[HSE] vacant O site near the boundary between non-crystalline La2O3 and non-crystalline SiO2, distance from interface 1 into the amorphous SiO2: 0.3 Å (remark: one site in one model; shallow levels aren't counted): equilibrium trap charge state with E_F at E_v of a-La2O3 = 2 e, equilibrium defect charge in the n-type limit, E_F = E_C of amorphous La2O3 = 0.00 e